Calculated properties

one Pd atom on a free-standing trigonal-prismatic (1H) MoSe2 monolayer missing one Se atom from its upper face (at the transition state for passing through) was studied in r²SCAN+rVV10, where its Δz from the sheet mid-plane (positive upward) equals 0.37 Å, its net Bader charge of Pd equals -0.21 e, its Hirshfeld spin moment of Pd equals 0.00 μB, its total magnetic moment equals 0 μB, its minimum Pd–Mo separation equals 2.34 Å and its minimum Pd–Se separation equals 2.43 Å.
Within HSE06 on r²SCAN+rVV10 geometries, a (001) slab in vacuum with 4 cation layers cleaved from bulk θ-Al2O3 (space group C2/m) (indexed on a 11.8 × 2.9 × 5.6 Å cell, bare) (remark: not checked against measurements; it may have no barrier to the lower form; only metastable; the k-mesh can miss a band edge) is found to have an ionisation potential averaged over the two faces of 8.58 eV, an electron affinity χ (two-surface average) of 3.01 eV and a calculated bandgap (counting any surface states) of 5.56 eV.
Within ωB97X-D3(BJ), the gas-phase insertion reaction of SiCl2 with WF6 giving W(SiCl2F)F5 is found to have a charge on the tungsten centre in the product by Hirshfeld partitioning of 0.83 e and a charge on the silicon centre in the product by Hirshfeld partitioning of 0.31 e.
Within DFT (PBEsol), diffusion of the pair of substitutional Ge and a vacancy on Si sites along the Σ7 (321)[-111] symmetric tilt grain boundary in diamond-cubic Si (charge 0) (remark: not checked against measurements) is found to have a defect formation energy difference ΔEf (segregated minus in bulk Si, negative if bound) of -2.68 eV.
Cu in place of one Si atom 2.1 Å below the Sc-terminated ScSi(010) surface (axes c < a < b) was studied in rev-vdW-DF2 (remark: this method missed its lab check on pure metals; run without spin, though it may be magnetic), where its substitution energy of Cu for Si relative to bulk Cu and bulk Si equals 1.08 eV.
Within r2SCAN meta-GGA, the Sc vacancy on Al-terminated L12 Al3Sc(210) (ideal cut, lowest-energy termination) (remark: this method missed its lab check on pure metals' adatoms; its lowest form is Al vacancy plus Sc vacancy plus Al adatom; a lower form of the defect may exist; this ideal face wouldn't be stable in equilibrium) is found to have a migration barrier parallel to [001] of 2.63 eV, an activation energy for diffusion along [001] (formation + migration), stoichiometric crystal at 300 °C of 3.25 eV and a barrier height for diffusion in the [001] direction (lowest metastable state on the path taken as zero) of 1.81 eV.
Within rev-vdW-DF2//r²SCAN+rVV10, the reaction HfCp(NMe2)3 → Hf(C5H5)(NMe2)2* + NMe2* (HfCp(NMe2)3 = (cyclopentadienyl)tris(dimethylamido)hafnium) at a full inhibitor layer of butanal (bound by butanal → C4H7O* + ½ H2; 4.0 per nm²) on bare W(110) (1.48 nm² cell) (remark: not checked against measurements; from a constrained structure, not a true saddle; the inhibitors move aside, over an unknown barrier) is found to have an ETS relative to the separated reactants of 3.33 eV, an activation energy Ea referenced to the adsorbed state of 3.88 eV and a change in transition-state energy on inhibition, inhibited minus uninhibited, most favourable site on each surface of 5.71 eV.
A vacancy of C next to a vacancy of Si in 4H-SiC (P63mc) (4H polytype, charge -1, spin 1/2, on the quasi-cubic site of C and the quasi-cubic site of Si, about Cs symmetry, nucleus: Si with 4 C at 1.81 to 1.91 Å, 3.67 Å from the atom with the most spin, mean of 2 alike) was studied in HSE06 hybrid DFT, where its N↑ − N↓ in the atom's Voronoi cell equals 0.001 electrons, its PAW-sphere p spin population of the atom equals -0.002 electrons and its d-orbital spin population in the atom's PAW sphere equals 0.002 electrons.
Within PBEsol + defect scattering theory, interstitial F in Al3Ti (I4/mmm) (D022 structure) (remark: not checked against measurements) is found to have a Δρ0,avg/c in the dilute limit of 18.0 μΩ cm per at.%.
CH2C(O)CC(C)O* on Mo(321) was studied in RPBE//rev-vdW-DF2 (remark: the same calculation in rev-vdW-DF2 missed its lab check), where its formation energy taking CH4(g), H2O(g) and H2(g) as reference states equals 6.07 eV.
A defect pair of the F interstitial and a substitutional B impurity at the Si site (F_i–B_Si) in alpha-quartz silicon dioxide (charge -1, spin 1/2, about C1 symmetry, nucleus: O with 2 Si at 1.68 to 1.85 Å, 2.01 Å from the atom with the most spin) was studied in r²SCAN on HSE06 geometries, where its N↑ − N↓ in the atom's Voronoi cell equals 0.499 electrons.
polar orthorhombic (Pca21) ZrO2 with Si on 6.25% of the cation sites ((001) film at -1% biaxial strain, one quasi-random Zr30Si2O64 cell, uniform polarization reversal with the polar and spacer layers swapping roles) was studied in r²SCAN+rVV10, where its saddle-point volume per cation site equals 33.36 Å3 and its calculated bandgap (at the transition state) equals 4.35 eV.
the gas-phase reaction TeMeCl → TeMe + Cl was studied in a collision-limit estimate on ωB97M(2)//PBE0-D3(BJ) (remark: not checked against measurements; spin-orbit coupling is treated only roughly), where its log10 of an upper bound on the high-pressure rate constant in s⁻¹ at 200 °C equals -12.6, its log10 of an upper bound on the high-pressure rate constant in s⁻¹ at 300 °C equals -7.6 and its log10 of an upper bound on the high-pressure rate constant in s⁻¹ at 400 °C equals -4.2.
The reaction Mo(C6H6)2 → C12H11Mo* + H* (by C-H scission) on Cu2O(100) with 5.6 bridging OH/nm² (model of native copper oxide) (1.43 nm² cell, gas at 10 Pa) was studied in transition-state theory on rev-vdW-DF2//r²SCAN+rVV10 (remark: this method missed its lab check on sticking probabilities; a lower path may exist; a structure isn't fully relaxed), where its base-10 logarithm of the per-site forward rate in s⁻¹ at 250 °C, assuming no reverse reaction equals -6.8.
Within harmonic transition-state theory on optB88-vdW//rev-vdW-DF2, CH2NC(ads) → CHNC(ads) + H(ads) on Si-terminated IrSi(011) (axes b < a < c) (remark: the same calculation in rev-vdW-DF2 missed its lab check on barriers) is found to have a log10 k_fwd (s⁻¹) at 200 °C of 2.2, a log10 k_fwd (s⁻¹) at 300 °C of 4.1, a log10 k_fwd (s⁻¹) at 400 °C of 5.4 and a 300 °C reverse rate constant per site at unit coverages, log10(k/s⁻¹) of 8.7.
the gas-phase dissociative ionization e⁻ + BHMe2 → BMe2 + H⁺ + 2 e⁻ was studied in PBE0-D3(BJ)//ωB97X-D3(BJ) (remark: not checked against measurements), where its thermodynamic threshold (T = 0 K) equals 17.86 eV.
Within r²SCAN+rVV10//rev-vdW-DF2, Rh7B3 (P6_3mc) (remark: not checked against measurements) is found to have a harmonic-level free energy change on formation from the elements at 200 °C of -0.294 eV atom⁻¹, a harmonic-level free energy change on formation from the elements at 300 °C of -0.299 eV atom⁻¹ and a harmonic-level free energy change on formation from the elements at 400 °C of -0.305 eV atom⁻¹.
Within ωB97M-V//ωB97X-D3(BJ), gaseous ZnEtBr (name: bromo(ethyl)zinc) is found to have a positive-ion energy change on relaxing from the neutral's geometry of -0.58 eV.
Within a collision-limit estimate on ωB97M-V//PBE0-D3(BJ), the gas-phase reaction LaCp3(PH3) → LaCp3 + PH3 (remark: not checked against measurements) is found to have a log10 of an upper bound on the high-pressure rate constant in s⁻¹ at 200 °C of 12.0 and a log10 of an upper bound on the high-pressure rate constant in s⁻¹ at 300 °C of 12.9.
Within RPBE//r²SCAN+rVV10, the etch step (*N)2(*NH)SiF + HF(g) + HF(g) → (*N)(*NH)SiF2 + *NH + HF(g) (HF breaking the Si-N back bond (to *N), with a second HF as the proton's relay) on (0001)-oriented β-Si3N4 covered by OH and NH species at respective areal densities of 6.0 and 6.0 per nm² (1.50 nm² cell) (remark: not checked against measurements; a better way to the gas may need less; the surface is metastable, as it has a lower form) is found to have an energy required to desorb the volatile reaction product of 0.04 eV.
the water-solvated [Cu(SO3)(H2O)3] complex (square pyramidal, doublet, ligand bound by 2 O; ligand, in any protonation state: sulfite) was studied in B3LYP-D4/C-PCM with no outer waters, where its highest harmonic frequency equals 3835 1/cm.
The reaction Si-C + H2 → Si-H + H-C of one molecule with one Si-C bond in SiOCN (amorphous, 11 at% H, model formula Si40O40N18C10H14) (at one 1.83 Å bond picked as typical, with the attacked Si bonded to 1 O, 1 N and 2 C, and the leaving C to 4 Si at angles of 105°, 107° and 117° to the bond, in the product) was studied in r²SCAN+rVV10 (remark: the glass is a bond-switching model), where its interatomic distance from the attacked Si center to the leaving-group C equals 3.03 Å, its Si–H distance (attacked atom to the molecule's attacking atom) equals 1.48 Å, its interatomic distance between the reacting molecule's attacking H and the migrating H equals 3.57 Å and its leaving C–transferred H separation equals 1.08 Å.
H loss from Mo(OH)* to give MoO* and H* on the Si-terminated (10-11) facet of hexagonal-phase MoSi2 was studied in RPBE//rev-vdW-DF2 (remark: this method puts whole depositions too far uphill), where its ΔrE for separately adsorbed species equals 0.03 eV.
Within LDA + Kubo-Greenwood on PBEsol geometries, randomly distributed O interstitials in tungsten disilicide (WSi2) (I4/mmm) (3.2 per 100 lattice sites, atoms at rest, averaged over directions) (remark: not checked against measurements; over 15% unsure, as the sampled cells differ; the extrapolation to zero broadening is over 20% unsure; the cells have too few levels near the Fermi level for a sure extrapolation; the host has few or slow carriers, so it may be off severalfold) is found to have an electrical resistivity in the T → 0 limit of 121 μΩ cm and a ratio of residual resistivity ρ0 to defect content of 38 μΩ cm per % of sites.
Within ωB97X-D3(BJ), the transition state of the gas-phase reaction SiCl(CH3)3 + Si(NH2)4 → Si(CH3)3(NH2) + SiCl(NH2)3 (singlet path, step 1 of 2; second reactant: a molecular model of an amino group; surface modeled: silicon nitride) is found to have an abs(ν_imag) of 84 1/cm and a Hirshfeld charge of the first reactant fragment of -0.24 e.
Within HISS, F_i in amorphous InGaZnO4 with a low mass density of 5.24 g/cm³ (at a site where it rests at charge -1 as a fluoride ion, with F bonded to Zn at 2.00 Å, Zn at 2.03 Å, Fermi level at the conduction band minimum, against ½F2) (remark: a learned potential made the glass; not checked against measurements; one site in one model) is found to have an E_form, charge state -1 of -3.85 eV.
the first transition state in the aqueous cleavage of the Zn-O bond of Zn(OH)(H2O)2-OZn(OH)(H2O)2 (a cluster model of an oxide of In, Ga, Zn or Sn, such as IGZO or ITO) by NH3 (3 further explicit waters, etchant at 1 mol/L, a path on which the metal first binds the new group; at this point: Zn-N forms) was studied in ωB97M-V/SMD//B3LYP-D4, where its bond order (Wiberg) of the Zn–O linkage to the departing fragment equals 0.18, its IAO-derived charge of the zinc center equals 1.54 e, its IAO charge on the leaving O equals -1.10 e and its Wiberg index for the partially formed Zn-N bond equals 0.05.
Within PBEsol on r²SCAN geometries, a substitutional Co impurity at the Al site (Co_Al) in TiAlN2 (I4_1/amd) (an ordered alloy) (remark: not checked against measurements) is found to have a Co impurity formation energy, referenced to bulk Co and bulk Al of 2.56 eV.
a perovskite cell of 8 SrTiO3 units with 4 of its strontium atoms replaced by barium (one quasi-random cell, (001) film at -3% biaxial strain, space group P42mc, pseudocubic axes a ≤ b, single domain at 0 K and fixed strain) was studied in DFT (PBEsol) (remark: the same calculation in r2SCAN+rVV10 missed its lab check; for one orientation of the dopants; the cell is polar, so this may be a frozen ferroelectric's response; r2SCAN+rVV10 missed a lab check of how strain shifts anatase's soft mode; omits the quantum motion that keeps real SrTiO3 non-polar), where its induced polarization along the film normal at E = 1 MV/cm (softer bias polarity) equals 2.00 μC/cm2 and its volumetric energy storage density (ESD) at 1 MV/cm across the film thickness in the softer bias polarity equals 1.01 J/cm³.
Within r²SCAN+rVV10, tetrakis(tert-butoxo)hafnium adsorbed on a full inhibitor layer of ethanol (bound by EtOH → C2H5O* + ½ H2; 4.7 per nm²), less one molecule per cell, on clean copper (111) surface (1.48 nm² cell) is found to have a shortest hafnium–hydrogen distance, from the molecule to an inhibitor of 3.15 Å, a Δz of the precursor's Hf from the undisturbed layer's top heavy atom, positive above it of 3.3 Å and a net molecular charge in the adsorbed state (Bader partitioning) of -0.01 e.
Within PBEsol ΔSCF on r²SCAN+rVV10 geometries, a C atom (bonded to 3 H and C) of intact adsorbed SiMe3(OEt) on amorphous HfO2 surface at a coverage of 6.7 OH per nm² (coverage 0.84 per nm²) (remark: not checked against measurements; one small patch, and a learned potential made the glass) is found to have a core-level C 1s binding-energy shift (relative to C bonded to 3 H and C in gaseous SiMe3(OEt)) of -0.88 eV.
2H-MoS2:Nb (P63/mmc, [Nb] = 7.7×10²⁰ cm⁻³, 4.17% of Mo sites) (bulk layered crystal, periodic array of neutral dopants, at the undoped r2SCAN+rVV10 lattice, no spin-orbit coupling) was studied in r²SCAN on r²SCAN+rVV10 geometries (remark: the same calculation in HSE06 missed its lab check), where its optical mass for E ∥ c in the rigid-band model of the undoped crystal at matched hole density equals 1.07 m_e and its rigid-band in-plane (⊥ c) optical effective mass of the undoped host at the same hole density equals 0.781 m_e.